| crystal | symmetry | case | method | result |
|---|---|---|---|---|
| Sc2NbPt6Ni3 | C2/m | - | PBEsol+DMFT | largest paramagnetic-state d-shell local moment at long times 0.130 μ_B; maximum short-time (τ = 0) d-shell moment 1.719 μ_B; m*/m_band 1.375 |
| TiSi2-type RuAl2 | - | at 3 gigapascals | PBEsol+DMFT | largest paramagnetic-state d-shell local moment at long times 0.000 μ_B; maximum short-time (τ = 0) d-shell moment 1.399 μ_B |
| CoIr5 | P4/mmm | - | PBEsol+DMFT | largest paramagnetic-state d-shell local moment at long times 0.673 μ_B; maximum short-time (τ = 0) d-shell moment 1.621 μ_B; m*/m_band 1.453 |
| Sc3TiSn2N2 | P3m1 | - | PBEsol+DMFT | largest paramagnetic-state d-shell local moment at long times 0.149 μ_B; maximum short-time (τ = 0) d-shell moment 1.575 μ_B; m*/m_band 1.096 |